Computed values

SnGe₅ (P2₁/m), (001) facet, 10.1 Å film with H-terminated surfaces by PET-OMAD-S (machine-learned potential) -> surface energy referenced to the bulk and molecular H₂ 0.287 J m-2